Relaxed structures from a DFT study of interstitial O near the interface of amorphous HfO2 on amorphous In2O3

They can include metastable forms and reference structures, such as a clean host or a free molecule. Learned potentials proposed many of the starting structures, and made any amorphous part.

A periodic cell (Hf40In52O159, charge +2), relaxed in r2SCAN:
251
Lattice="11 0 0 0 11 0 0 0 26.2338" pbc="T T T"
O 9.49 7.115 0.143
O 10.959 9.488 0.105
In 1.919 5.647 0.348
Hf 5.507 5.582 0.31
O 5.841 9.604 0.254
O 0.03 4.649 0.438
O 1.193 0.897 0.495
O 3.86 6.607 0.602
In 9.828 0.205 0.683
O 7.754 0.94 0.789
O 2.702 3.737 0.991
In 0.75 2.864 1.205
O 2.761 9.65 1.225
In 5.778 0.445 1.406
In 4.437 8.434 1.541
O 8.594 9.35 1.496
O 3.843 1.356 1.567
O 6.46 7.381 1.649
O 9.916 2.086 1.834
In 10.459 8.148 1.774
In 7.942 2.923 2.023
O 5.507 4.722 2.097
O 1.262 6.787 2.222
In 2.218 0.293 2.449
O 6.12 2.103 2.687
In 4.163 3.17 2.681
O 0.052 10.82 2.76
O 8.142 4.811 2.919
O 0.916 5.457 2.871
O 5.623 10.134 3.121
O 1.464 2.223 3.189
In 7.5 9.095 3.228
In 6.455 6.03 3.442
O 0.094 9.491 3.382
O 4.245 7.605 3.498
O 9.526 7.423 3.57
In 9.95 5.392 3.656
In 10.324 1.598 3.888
O 8.306 2.147 4.14
In 2.51 6.587 4.066
O 3.455 4.647 4.156
O 2.68 10.624 4.439
In 6.395 0.996 4.53
O 4.267 2.162 4.589
O 10.546 3.606 4.587
O 6.938 7.685 4.612
In 1.636 3.705 4.74
O 7.945 10.45 4.786
In 4.41 9.133 4.986
O 6.442 5.05 5.402
In 0.98 9.745 5.422
O 2.376 8.145 5.504
In 8.256 3.64 5.63
O 1.305 5.665 5.647
In 8.833 7.58 5.645
O 10.69 0.545 5.65
In 4.825 3.765 5.823
O 9.232 5.542 5.761
O 5.143 10.892 6.002
In 3.223 0.967 6.052
O 6.649 2.418 6.201
O 1.783 2.593 6.47
O 10.325 8.868 6.47
In 8.979 10.576 6.568
O 4.728 8.062 6.834
In 10.785 5.002 7.123
O 4.222 5.249 7.217
In 6.049 6.355 7.154
In 2.725 6.787 7.181
O 9.642 3.097 7.327
O 7.621 7.846 7.325
O 4.203 2.372 7.426
O 1.861 10.837 7.361
In 0.3 1.538 7.529
In 5.945 1.276 7.777
O 7.42 10.759 7.985
O 1.643 5.036 8.179
In 5.887 9.208 8.283
O 10.198 6.56 8.416
O 10.127 10.991 8.361
O 7.35 5 8.539
In 2.924 3.512 8.569
In 0.169 9.012 8.631
O 1.75 7.702 8.729
O 4.605 10.89 8.869
In 8.283 6.979 9.182
O 5.949 7.289 9.213
O 1.492 2.033 9.335
In 8.667 3.351 9.288
In 2.576 0.163 9.487
O 6.588 2.257 9.546
O 10.486 4.224 9.777
In 0.785 5.968 9.83
O 9.439 8.781 9.78
In 8.601 10.738 9.961
In 6.026 4.423 10.127
O 4.034 4.092 10.188
O 6.57 9.793 10.405
O 1.246 9.895 10.412
O 9.316 1.703 10.602
In 5.548 0.645 10.747
In 0.314 2.836 11.071
O 3.571 0.909 11.249
O 7.837 4.145 11.223
O 7.903 7.146 11.267
O 3.55 7.328 11.31
In 5.689 7.801 11.25
O 1.62 4.683 11.507
O 0.418 7.111 11.505
O 5.729 5.711 11.812
In 9.621 8.203 11.892
In 1.972 8.555 11.859
In 3.629 5.308 11.979
O 8.912 10.221 12.078
O 6.69 0.996 12.392
In 8.202 2.463 12.372
O 0.968 1.59 12.727
O 10.183 3.653 12.806
In 7.713 5.648 12.798
In 3.097 2.04 12.915
In 0.21 5.475 13.02
O 4.34 3.621 13.154
O 5.788 8.694 13.158
O 0.155 9.045 13.303
In 10.445 10.981 13.297
In 7.184 10.203 13.383
O 9.48 6.73 13.474
O 3.071 9.061 13.556
O 9.231 1.554 13.984
O 7.161 3.478 14.066
O 3.987 6.062 14.191
O 1.472 4.045 14.272
O 3.653 0.978 14.589
Hf 0.101 2.66 14.59
O 6.745 5.987 14.605
Hf 4.477 8.099 14.732
O 8.717 9.292 14.741
Hf 5.341 4.332 14.8
O 0.799 6.524 14.752
In 2.212 10.435 14.836
O 0.472 0.558 15.112
O 6.883 0.395 15.166
Hf 10.442 8.043 15.16
Hf 2.403 5.535 15.546
Hf 7.923 2.265 15.592
O 9.649 3.673 15.61
O 6.142 8.432 15.819
O 1.178 8.868 15.762
O 3.553 3.871 15.937
O 3.843 9.771 16.096
Hf 4.906 0.639 16.204
O 5.887 2.654 16.223
O 9.251 6.577 16.306
O 3.323 7.218 16.337
Hf 7.143 6.862 16.432
Hf 8.087 10.137 16.533
O 9.12 0.903 16.587
O 0.867 2.461 16.596
O 5.669 5.398 16.709
O 10.066 9.488 16.946
Hf 9.4 4.765 17.283
Hf 0.073 0.771 17.4
O 8.02 3.28 17.449
O 1.713 5.088 17.39
Hf 2.277 8.564 17.411
O 6.235 10.736 17.484
O 3.656 1.209 17.627
Hf 2.549 3.146 17.65
O 7.835 8.409 17.767
O 1.548 10.456 17.882
Hf 6.222 4.031 17.995
O 7.647 5.651 18.238
O 0.658 7.529 18.157
O 4.383 3.476 18.557
O 10.592 4.479 18.81
Hf 9.917 8.652 18.811
O 8.464 10.424 18.836
O 10.082 1.577 19.045
O 1.493 1.702 18.96
Hf 6.565 9.707 19.142
O 3.166 9.059 19.247
Hf 2.923 0.188 19.38
Hf 1.205 5.855 19.379
O 5.833 7.865 19.399
O 3.163 6.263 19.591
O 2.116 3.92 19.656
O 9.093 7.189 19.907
O 4.967 10.774 19.896
Hf 0.237 2.952 20.136
O 6.133 4.507 20.078
Hf 7.161 6.433 20.191
O 10.515 9.911 20.244
Hf 8.943 0.635 20.438
Hf 4.08 3.713 20.523
Hf 4.041 7.666 20.524
O 7.21 1.824 20.584
O 0.564 7.43 20.691
O 3.667 1.74 20.801
O 7.179 10.274 21.083
O 0.281 4.945 21.212
O 1.941 10.788 21.222
O 9.583 2.53 21.343
O 8.395 5.196 21.342
Hf 5.623 0.81 21.52
O 5.516 6.665 21.564
Hf 0.873 9.129 21.725
Hf 7.465 3.5 21.825
Hf 9.913 6.564 21.836
O 1.089 2.506 22.022
O 3.206 4.761 22.011
O 7.783 7.706 21.964
O 5.383 2.888 22.145
O 2.831 8.078 22.081
O 9.365 0.155 22.379
O 10.055 8.553 22.624
O 4.291 10.907 22.722
Hf 2.489 1.079 22.832
Hf 8.104 9.595 22.898
Hf 1.304 4.478 23.024
Hf 10.256 1.826 23.308
O 6.509 4.742 23.273
O 0.606 6.473 23.293
Hf 6.621 6.745 23.375
O 6.799 0.283 23.524
O 8.221 2.722 23.478
Hf 4.476 4.416 23.613
O 0.843 0.63 23.834
O 3.014 2.845 23.833
O 9.098 6.366 23.841
O 1.207 9.07 23.835
O 10.741 3.719 24.044
Hf 2.714 7.377 24.023
O 6.423 8.749 24.042
O 4.66 6.445 24.051
O 2.534 5.277 24.502
Hf 5.09 10.378 24.542
Hf 10.527 7.923 24.663
O 8.81 9.186 24.815
O 3.201 0.427 24.878
O 3.598 8.947 24.932
O 9.419 1.161 25.074
Hf 7.5 1.825 25.123
In 9.385 4.919 25.392
O 4.939 3.95 25.548
O 6.959 6.511 25.479
O 5.535 1.2 25.567
Hf 1.842 10.079 25.611
O 1.354 7.451 25.658
In 3.567 2.263 25.86
O 7.886 3.625 26.159
Hf 7.543 8.323 26.177

A periodic cell (Hf40In52O159, charge +2), relaxed in r2SCAN:
251
Lattice="11 0 0 0 11 0 0 0 26.2338" pbc="T T T"
O 9.495 7.071 0.138
O 5.841 9.553 0.247
Hf 5.516 5.538 0.3
In 1.9 5.576 0.343
O 1.181 0.825 0.495
O 0.004 4.567 0.494
In 9.825 0.122 0.633
O 3.845 6.527 0.583
O 7.752 0.868 0.758
O 2.671 3.662 1.01
In 0.722 2.768 1.238
O 2.793 9.599 1.161
In 5.776 0.404 1.395
In 4.426 8.356 1.499
O 8.594 9.289 1.494
O 3.837 1.308 1.577
O 6.41 7.293 1.581
In 10.519 8.146 1.704
O 9.909 1.903 1.88
In 7.977 2.911 2.028
O 5.529 4.69 2.098
O 1.321 6.851 2.149
In 2.21 0.2 2.418
O 0.243 10.078 2.448
O 6.14 2.083 2.649
In 4.188 3.141 2.659
O 8.211 4.865 2.831
O 0.984 5.541 2.845
O 1.399 2.066 3.22
O 5.656 10.161 3.162
In 7.581 9.239 3.282
In 6.505 6.04 3.395
O 4.253 7.619 3.502
In 9.999 5.457 3.616
O 9.832 7.544 3.628
O 10.684 10.373 3.763
In 10.287 1.556 3.959
O 8.287 2.219 4.143
O 3.437 4.619 4.129
In 2.516 6.591 4.07
O 2.677 10.636 4.446
In 6.365 1.051 4.547
O 10.567 3.632 4.487
O 7.112 7.682 4.51
O 4.293 2.17 4.587
In 1.631 3.672 4.714
O 7.899 10.536 4.881
In 4.371 9.19 4.959
O 6.445 5.095 5.368
O 2.322 8.181 5.482
In 0.965 9.852 5.498
In 8.259 3.692 5.639
O 1.325 5.653 5.637
In 8.92 7.622 5.646
O 9.262 5.574 5.71
O 10.599 0.711 5.842
In 4.82 3.814 5.801
O 5.121 10.926 6.036
In 3.222 1.006 6.072
O 6.649 2.475 6.217
O 1.783 2.625 6.485
O 10.33 8.947 6.524
In 8.963 10.631 6.652
O 4.726 8.108 6.789
In 10.803 5.047 7.098
In 6.053 6.405 7.128
O 4.224 5.306 7.186
In 2.714 6.836 7.167
O 9.636 3.188 7.343
O 7.632 7.881 7.282
O 4.207 2.431 7.417
O 1.855 10.873 7.375
In 0.282 1.621 7.616
In 5.94 1.338 7.793
O 7.397 10.807 8.034
O 1.647 5.08 8.179
In 5.856 9.267 8.259
O 10.185 6.572 8.404
O 10.129 0.036 8.456
O 7.339 5.045 8.541
In 2.926 3.559 8.561
O 1.739 7.739 8.722
In 0.175 9.074 8.67
O 4.593 10.947 8.881
In 8.272 7.03 9.161
O 5.944 7.356 9.179
In 8.67 3.414 9.309
O 1.508 2.076 9.362
In 2.578 0.202 9.518
O 6.577 2.306 9.565
O 10.498 4.249 9.807
In 0.777 5.995 9.825
O 9.429 8.802 9.784
In 8.585 10.769 9.999
In 6.021 4.453 10.126
O 4.028 4.136 10.18
O 6.543 9.827 10.427
O 1.255 9.926 10.438
O 9.305 1.75 10.616
In 5.538 0.689 10.767
In 0.311 2.854 11.097
O 7.83 4.181 11.239
In 5.675 7.841 11.229
O 3.565 0.949 11.277
O 7.889 7.181 11.252
O 3.543 7.35 11.292
O 1.621 4.704 11.519
O 0.414 7.127 11.501
O 5.72 5.752 11.793
In 9.618 8.214 11.889
In 1.97 8.565 11.868
In 3.628 5.331 11.982
O 8.914 10.231 12.085
O 6.708 1.014 12.395
In 8.206 2.495 12.388
O 0.956 1.589 12.736
O 10.181 3.662 12.825
In 7.693 5.696 12.785
In 3.074 2.075 12.949
In 0.205 5.481 13.017
O 4.36 3.629 13.139
O 5.791 8.692 13.16
O 0.158 9.043 13.302
In 10.44 10.976 13.314
In 7.178 10.208 13.374
O 9.475 6.74 13.466
O 3.079 9.055 13.559
O 9.233 1.555 13.99
O 7.158 3.464 14.087
O 3.979 6.057 14.181
O 1.49 4.017 14.261
O 3.651 0.976 14.594
Hf 0.1 2.654 14.598
O 6.73 5.983 14.597
Hf 4.484 8.089 14.73
O 8.722 9.291 14.726
Hf 5.347 4.317 14.8
O 0.79 6.498 14.76
In 2.218 10.426 14.838
O 0.475 0.547 15.119
O 6.883 0.381 15.165
Hf 10.438 8.034 15.159
Hf 2.407 5.516 15.54
Hf 7.925 2.246 15.6
O 9.648 3.661 15.618
O 1.183 8.85 15.748
O 6.152 8.421 15.818
O 3.558 3.852 15.929
O 3.85 9.755 16.089
Hf 4.91 0.622 16.203
O 5.887 2.632 16.232
O 9.242 6.559 16.299
O 3.329 7.198 16.333
Hf 7.14 6.843 16.433
Hf 8.085 10.114 16.526
O 9.123 0.876 16.585
O 0.866 2.448 16.598
O 5.671 5.376 16.706
O 10.062 9.448 16.931
Hf 9.395 4.75 17.287
Hf 0.077 0.751 17.397
O 1.721 5.064 17.384
Hf 2.271 8.535 17.402
O 8.024 3.255 17.457
O 6.238 10.717 17.481
O 3.655 1.186 17.623
Hf 2.553 3.121 17.646
O 7.835 8.383 17.761
O 1.548 10.43 17.87
Hf 6.221 4.004 17.992
O 0.656 7.497 18.142
O 7.643 5.627 18.233
O 4.384 3.45 18.552
O 10.597 4.45 18.801
Hf 9.913 8.617 18.8
O 8.467 10.392 18.826
O 10.08 1.547 19.04
O 1.491 1.671 18.951
Hf 6.566 9.674 19.131
O 3.162 9.025 19.234
Hf 2.923 0.156 19.369
Hf 1.211 5.819 19.368
O 5.838 7.83 19.384
O 3.169 6.222 19.58
O 2.118 3.886 19.65
O 9.092 7.154 19.895
O 4.964 10.738 19.885
Hf 0.235 2.919 20.13
O 6.135 4.469 20.075
Hf 7.16 6.397 20.188
O 10.517 9.875 20.23
Hf 8.945 0.598 20.431
Hf 4.083 3.679 20.519
Hf 4.045 7.63 20.505
O 7.213 1.784 20.58
O 0.563 7.386 20.67
O 3.665 1.705 20.791
O 7.177 10.232 21.07
O 0.28 4.898 21.201
O 1.943 10.748 21.206
O 9.584 2.49 21.341
O 8.4 5.149 21.325
Hf 5.622 0.771 21.51
O 5.512 6.626 21.549
Hf 0.88 9.083 21.702
Hf 7.468 3.459 21.822
Hf 9.916 6.516 21.822
O 1.087 2.462 22.014
O 3.209 4.719 22.01
O 7.786 7.654 21.956
O 5.383 2.843 22.138
O 2.835 8.027 22.057
O 9.361 0.113 22.371
O 10.055 8.512 22.605
O 4.291 10.866 22.708
Hf 2.492 1.037 22.816
Hf 8.095 9.55 22.883
Hf 1.306 4.428 23.016
Hf 10.257 1.782 23.3
O 6.505 4.699 23.26
O 0.624 6.426 23.262
Hf 6.607 6.705 23.361
O 6.8 0.243 23.516
O 8.224 2.686 23.478
Hf 4.477 4.358 23.614
O 0.846 0.576 23.82
O 3.013 2.795 23.826
O 9.123 6.307 23.828
O 1.224 9.008 23.793
O 4.653 6.387 24.043
Hf 2.707 7.314 24
O 6.383 8.708 23.992
O 10.753 3.671 24.054
O 2.527 5.214 24.502
Hf 5.089 10.326 24.527
Hf 10.525 7.88 24.63
O 8.766 9.112 24.791
O 3.201 0.387 24.857
O 3.594 8.893 24.897
O 9.419 1.116 25.057
Hf 7.495 1.773 25.118
In 9.392 4.877 25.397
O 6.969 6.457 25.448
O 5.527 1.152 25.559
O 4.936 3.892 25.552
O 1.342 7.379 25.631
Hf 1.845 10.032 25.553
In 3.559 2.211 25.86
O 7.904 3.569 26.168
Hf 7.538 8.26 26.189
O 10.936 9.441 26.175

A periodic cell (Hf40In52O159, charge +1, net moment 1 μB), relaxed in r2SCAN:
251
Lattice="11 0 0 0 11 0 0 0 26.2338" pbc="T T T"
Hf 5.452 5.544 0.246
O 9.65 7.077 0.334
Hf 7.842 7.949 0.261
O 10.891 4.499 0.461
In 1.727 5.602 0.549
O 3.731 6.445 0.525
O 5.205 9.721 0.525
O 1.017 0.777 0.553
In 9.734 0.158 0.663
O 7.67 0.882 0.813
O 2.639 3.648 0.97
In 0.698 2.769 1.247
O 2.554 9.577 1.21
In 5.688 0.544 1.485
In 4.075 8.194 1.534
O 3.721 1.32 1.621
O 6.328 7.311 1.56
O 8.666 9.322 1.685
O 9.852 1.93 1.883
In 10.728 8.41 1.921
In 7.928 2.948 2.028
O 5.458 4.732 2.059
O 1.576 7.328 2.129
In 2.079 0.2 2.472
O 6.066 2.205 2.686
In 4.115 3.163 2.692
O 8.205 4.892 2.849
O 1.062 5.171 2.827
O 0.169 10.253 3.1
O 1.343 2.083 3.217
In 7.449 9.322 3.338
O 5.61 10.324 3.322
In 6.43 6.027 3.399
In 10.078 5.424 3.532
O 4.255 7.542 3.52
O 10.118 7.525 3.762
In 10.247 1.497 3.913
In 2.384 6.526 3.956
O 8.223 2.155 4.111
O 3.45 4.573 4.189
O 7.217 7.638 4.412
O 2.652 10.637 4.508
In 6.318 1.067 4.608
O 10.44 3.55 4.563
In 1.541 3.685 4.648
O 4.306 2.08 4.659
In 4.232 9.164 4.922
O 7.917 10.568 4.923
In 0.774 9.677 5.086
O 6.397 5.081 5.371
O 2.232 8.143 5.368
In 8.267 3.673 5.573
O 1.286 5.633 5.619
In 8.961 7.577 5.628
O 10.682 0.556 5.692
O 9.244 5.543 5.651
In 4.777 3.785 5.829
In 3.169 0.953 6.152
O 5.075 10.78 6.209
O 6.655 2.47 6.263
O 1.774 2.615 6.413
O 10.341 8.957 6.482
O 4.625 7.991 6.675
In 8.965 10.607 6.682
In 10.761 5.026 7.053
In 6.028 6.392 7.149
In 2.646 6.805 7.081
O 4.191 5.269 7.244
O 7.588 7.923 7.167
O 9.624 3.176 7.365
In 0.311 1.633 7.549
O 4.172 2.403 7.475
O 1.856 10.941 7.601
In 5.956 1.41 7.901
In 5.709 9.382 7.945
O 7.376 10.811 8.085
O 1.589 5.089 8.16
O 10.097 6.536 8.328
O 10.097 0.155 8.405
In 2.948 3.651 8.588
O 7.29 5.169 8.577
O 1.692 7.76 8.633
In 0.343 9.312 8.606
O 4.672 10.994 9.033
In 8.264 7.208 9.09
O 5.958 7.658 9.117
In 8.681 3.508 9.332
O 1.492 2.195 9.364
In 2.632 0.372 9.624
O 6.61 2.41 9.62
O 9.537 8.904 9.7
In 0.707 6.09 9.752
O 10.464 4.353 9.908
In 8.591 10.838 10.015
O 4.047 4.228 10.198
In 6.039 4.519 10.178
O 1.319 10.016 10.463
O 9.31 1.832 10.625
O 6.646 10.022 10.824
In 5.554 0.839 10.902
In 0.335 2.904 11.098
O 7.919 7.324 11.188
O 3.561 7.445 11.244
In 5.67 8.018 11.181
O 7.84 4.288 11.295
O 3.576 1.163 11.356
O 1.651 4.764 11.524
O 0.446 7.181 11.469
O 5.732 5.917 11.739
In 9.678 8.294 11.828
In 1.993 8.623 11.87
In 3.651 5.435 11.981
O 9.021 10.308 12.069
In 8.274 2.611 12.437
O 6.738 1.198 12.514
O 0.945 1.608 12.741
In 7.667 5.882 12.747
O 10.224 3.7 12.866
In 0.22 5.527 12.966
In 3.023 2.258 13.075
O 4.454 3.711 13.117
O 5.833 8.684 13.2
In 7.194 10.264 13.242
In 10.492 0.008 13.331
O 0.208 9.063 13.301
O 9.497 6.805 13.416
O 3.125 9.08 13.557
O 9.273 1.585 14.018
O 7.207 3.497 14.177
O 1.606 3.934 14.219
O 3.968 6.096 14.164
O 3.651 1.018 14.617
Hf 0.121 2.666 14.615
O 6.706 6.03 14.579
Hf 4.527 8.103 14.73
O 8.742 9.303 14.674
Hf 5.402 4.323 14.808
O 0.779 6.435 14.765
In 2.247 10.431 14.84
O 0.508 0.556 15.142
Hf 10.441 8.039 15.134
O 6.898 0.36 15.155
Hf 2.437 5.512 15.535
Hf 7.944 2.213 15.62
O 9.689 3.656 15.656
O 1.207 8.827 15.73
O 3.593 3.855 15.931
O 6.184 8.429 15.852
O 3.872 9.755 16.086
Hf 4.932 0.622 16.203
O 5.907 2.608 16.263
O 9.233 6.54 16.28
O 3.353 7.184 16.347
Hf 7.152 6.831 16.449
Hf 8.082 10.073 16.484
O 9.145 0.829 16.589
O 0.893 2.455 16.613
O 5.704 5.355 16.71
O 10.048 9.358 16.89
Hf 9.403 4.745 17.305
Hf 0.097 0.76 17.4
O 1.758 5.058 17.389
Hf 2.272 8.515 17.4
O 8.052 3.23 17.479
O 6.254 10.713 17.486
O 3.671 1.165 17.641
Hf 2.579 3.115 17.651
O 7.835 8.359 17.769
O 1.534 10.411 17.872
Hf 6.249 3.98 18.002
O 0.667 7.476 18.152
O 7.65 5.608 18.254
O 4.405 3.444 18.557
O 10.621 4.434 18.802
Hf 9.903 8.591 18.792
O 8.494 10.362 18.808
O 10.085 1.532 19.048
O 1.501 1.656 18.957
Hf 6.58 9.643 19.117
O 3.166 9.012 19.227
Hf 2.932 0.131 19.375
Hf 1.232 5.801 19.377
O 5.854 7.805 19.413
O 3.173 6.235 19.613
O 2.139 3.866 19.652
O 9.084 7.141 19.896
O 4.972 10.682 19.919
Hf 0.243 2.897 20.138
O 6.153 4.423 20.094
Hf 7.154 6.354 20.232
O 10.511 9.841 20.244
Hf 8.958 0.545 20.431
Hf 4.101 3.645 20.524
Hf 4.048 7.644 20.547
O 7.224 1.751 20.605
O 0.548 7.354 20.682
O 3.68 1.679 20.78
O 7.217 10.19 21.04
O 0.3 4.855 21.209
O 1.935 10.708 21.218
O 8.459 5.066 21.274
O 9.599 2.425 21.37
Hf 5.642 0.735 21.534
O 5.481 6.584 21.553
Hf 0.856 9.043 21.728
Hf 7.476 3.437 21.838
Hf 9.92 6.472 21.823
O 1.098 2.408 22.001
O 3.216 4.688 22.007
O 7.834 7.509 21.992
O 2.809 8.008 22.094
O 5.391 2.809 22.16
O 9.339 0.049 22.382
O 10.027 8.459 22.63
O 4.254 10.916 22.731
Hf 2.476 1.018 22.812
Hf 8.033 9.49 22.869
Hf 1.339 4.381 23.027
O 6.492 4.739 23.195
O 0.661 6.392 23.245
Hf 10.236 1.698 23.297
Hf 6.525 6.769 23.403
O 6.79 0.275 23.492
O 8.245 2.739 23.546
O 6.091 8.789 23.451
Hf 4.481 4.335 23.604
O 0.828 0.513 23.84
O 3.016 2.77 23.807
O 1.146 8.955 23.836
O 9.234 6.182 23.891
Hf 2.645 7.242 24.044
O 10.815 3.543 24.058
O 4.627 6.355 24.124
O 2.505 5.163 24.523
Hf 5.012 10.261 24.515
Hf 10.495 7.769 24.664
O 8.548 8.793 24.761
O 3.132 0.383 24.897
O 3.5 8.868 24.929
O 9.334 0.989 25.025
Hf 7.426 1.685 25.096
In 9.367 4.608 25.256
O 6.972 6.42 25.44
O 4.96 3.858 25.528
Hf 1.739 10.056 25.521
O 5.476 1.132 25.569
O 1.279 7.305 25.642
In 3.552 2.219 25.856
O 6.405 9.464 25.964
O 7.851 3.493 26.164
O 10.833 9.458 26.227

A periodic cell (Hf40In52O159), relaxed in r2SCAN:
251
Lattice="11 0 0 0 11 0 0 0 26.2338" pbc="T T T"
O 10.875 9.481 0.047
Hf 7.622 8.145 0.127
O 9.512 7.048 0.157
Hf 5.619 5.44 0.317
O 5.847 9.462 0.251
O 0.06 4.612 0.363
In 1.87 5.694 0.494
O 3.919 6.415 0.492
O 1.077 0.826 0.648
In 9.889 0.297 0.727
O 7.768 0.829 0.787
O 2.742 3.673 1.017
O 2.834 9.671 1.143
In 5.759 0.336 1.41
In 4.329 8.246 1.397
In 0.767 2.972 1.458
O 3.82 1.286 1.61
O 6.42 7.136 1.551
O 8.613 9.087 1.607
In 10.665 8.107 1.777
O 9.865 2.222 1.893
O 1.535 7.189 2.04
In 7.886 2.983 2.064
O 5.622 4.593 2.117
In 2.201 0.192 2.461
O 6.115 2.024 2.641
In 4.21 3.099 2.7
O 0.987 4.725 2.938
O 10.18 10.689 2.916
O 8.236 4.845 3.002
O 0.402 9.881 3.091
O 1.346 1.935 3.333
O 5.694 10.189 3.252
In 6.465 6.037 3.438
O 4.282 7.48 3.397
In 7.64 9.317 3.354
In 10.134 5.319 3.656
O 10.022 7.422 3.717
In 2.346 6.459 3.792
In 10.223 1.586 3.961
O 8.204 2.146 4.151
O 3.506 4.539 4.178
O 7.159 7.687 4.466
O 2.742 10.578 4.494
In 6.338 1.01 4.589
O 4.352 2.04 4.655
In 1.599 3.616 4.684
In 4.324 9.054 4.831
O 10.448 3.495 4.895
O 7.877 10.527 5.004
O 2.294 8.069 5.297
In 0.929 9.68 5.275
O 6.399 5.071 5.407
In 8.242 3.658 5.615
O 1.295 5.619 5.58
In 8.948 7.558 5.617
O 10.724 0.497 5.698
O 9.2 5.535 5.726
In 4.793 3.753 5.832
In 3.237 0.893 6.139
O 5.12 10.72 6.178
O 6.647 2.446 6.273
O 1.845 2.555 6.457
O 10.366 8.899 6.494
O 4.653 7.935 6.637
In 9.01 10.57 6.696
In 10.761 4.948 7.015
In 2.638 6.735 6.998
In 6.027 6.355 7.164
O 7.603 7.905 7.192
O 4.183 5.213 7.262
In 0.321 1.593 7.531
O 4.207 2.341 7.488
O 9.61 3.106 7.454
O 1.873 10.836 7.522
In 5.996 1.367 7.903
In 5.748 9.334 7.885
O 1.566 5.003 8.135
O 7.412 10.778 8.105
O 10.101 6.457 8.343
O 10.142 0.098 8.424
In 2.955 3.594 8.562
O 7.282 5.133 8.591
O 1.705 7.683 8.584
In 0.344 9.225 8.616
O 4.693 10.934 9.012
In 8.276 7.154 9.091
O 5.951 7.633 9.112
O 1.502 2.119 9.354
In 8.697 3.487 9.363
In 2.655 0.304 9.575
O 6.61 2.368 9.637
In 0.723 6.033 9.733
O 9.541 8.856 9.709
O 10.466 4.329 9.99
In 8.611 10.804 10.015
O 4.035 4.178 10.195
In 6.027 4.473 10.176
O 1.349 9.956 10.429
O 9.316 1.793 10.646
In 5.558 0.801 10.886
O 6.656 9.993 10.851
In 0.345 2.842 11.102
O 7.913 7.289 11.188
In 5.671 7.989 11.169
O 3.574 1.107 11.332
O 7.829 4.257 11.3
O 3.561 7.42 11.254
O 1.665 4.719 11.535
O 0.453 7.143 11.452
O 5.727 5.883 11.734
In 9.678 8.257 11.823
In 1.989 8.591 11.876
In 3.648 5.409 11.971
O 9.022 10.277 12.069
In 8.267 2.582 12.438
O 6.717 1.184 12.517
In 7.659 5.851 12.75
O 0.951 1.576 12.758
O 10.22 3.669 12.874
In 3.031 2.224 13.033
In 0.216 5.496 12.951
O 4.44 3.691 13.122
O 5.827 8.657 13.194
In 7.178 10.247 13.227
O 0.207 9.037 13.29
O 9.492 6.782 13.413
In 10.446 10.964 13.386
O 3.121 9.078 13.556
O 9.257 1.572 14.027
O 7.198 3.503 14.17
O 1.583 3.945 14.231
O 3.971 6.087 14.163
O 3.647 1.016 14.604
Hf 0.118 2.658 14.611
O 6.701 6.034 14.583
O 0.777 6.445 14.74
Hf 4.521 8.098 14.724
O 8.758 9.323 14.668
Hf 5.385 4.328 14.807
In 2.241 10.439 14.829
Hf 10.441 8.028 15.134
O 6.887 0.358 15.15
O 0.497 0.551 15.153
Hf 2.423 5.515 15.527
Hf 7.929 2.218 15.618
O 9.677 3.65 15.649
O 1.196 8.839 15.719
O 6.18 8.443 15.842
O 3.583 3.865 15.932
O 3.861 9.76 16.084
Hf 4.92 0.629 16.199
O 5.892 2.614 16.254
O 9.226 6.546 16.266
O 3.339 7.192 16.336
Hf 7.144 6.845 16.448
Hf 8.075 10.082 16.486
O 9.128 0.842 16.596
O 0.881 2.458 16.611
O 5.69 5.369 16.709
O 10.044 9.384 16.896
Hf 9.393 4.749 17.289
Hf 0.08 0.772 17.41
O 1.726 5.066 17.37
Hf 2.266 8.533 17.387
O 8.034 3.242 17.472
O 6.246 10.733 17.486
O 3.655 1.179 17.629
Hf 2.56 3.132 17.652
O 7.837 8.379 17.761
O 1.519 10.427 17.87
Hf 6.232 3.993 18.001
O 0.655 7.493 18.123
O 7.646 5.623 18.237
O 4.389 3.454 18.552
O 10.599 4.457 18.796
Hf 9.913 8.625 18.803
O 8.48 10.385 18.824
O 10.072 1.564 19.049
O 1.487 1.679 18.958
Hf 6.57 9.68 19.126
O 3.155 9.047 19.204
Hf 2.917 0.161 19.376
Hf 1.203 5.831 19.367
O 5.833 7.84 19.355
O 2.12 3.897 19.639
O 3.147 6.267 19.562
O 9.072 7.176 19.885
O 4.954 10.709 19.916
Hf 0.231 2.931 20.144
O 6.135 4.46 20.075
Hf 7.149 6.397 20.194
O 10.509 9.898 20.235
Hf 8.936 0.601 20.439
Hf 4.087 3.667 20.525
Hf 4.031 7.668 20.493
O 7.196 1.788 20.59
O 0.527 7.409 20.645
O 3.67 1.701 20.77
O 7.179 10.24 21.062
O 0.282 4.909 21.193
O 1.925 10.761 21.217
O 9.569 2.493 21.349
O 8.415 5.133 21.288
Hf 5.611 0.771 21.537
O 5.484 6.636 21.488
Hf 0.856 9.095 21.712
Hf 7.451 3.473 21.831
Hf 9.901 6.523 21.823
O 1.079 2.465 22.008
O 3.183 4.704 21.988
O 7.787 7.612 21.957
O 2.804 8.066 22.035
O 5.364 2.842 22.143
O 9.33 0.12 22.383
O 10.022 8.523 22.609
O 4.253 10.925 22.746
Hf 2.45 1.05 22.851
Hf 8.047 9.553 22.882
Hf 1.301 4.44 23.033
O 6.459 4.752 23.194
O 0.654 6.466 23.22
Hf 10.218 1.794 23.314
Hf 6.507 6.77 23.344
O 6.783 0.287 23.532
O 8.179 2.71 23.506
Hf 4.44 4.38 23.613
O 6.195 8.791 23.71
O 2.984 2.807 23.831
O 9.197 6.288 23.833
O 1.173 9.06 23.797
O 0.804 0.616 23.864
O 4.574 6.42 23.939
O 10.712 3.683 23.999
Hf 2.648 7.315 23.985
O 2.5 5.23 24.512
Hf 5.043 10.305 24.542
Hf 10.481 7.881 24.642
O 8.627 9.014 24.781
O 3.136 0.402 24.902
O 3.546 8.893 24.92
O 9.391 1.143 25.076
Hf 7.463 1.763 25.146
In 9.4 4.845 25.383
O 6.93 6.475 25.376
O 4.973 3.846 25.5
O 5.51 1.108 25.61
O 1.312 7.433 25.599
Hf 1.789 10.032 25.598
In 3.547 2.222 25.888
O 7.812 3.627 26.177
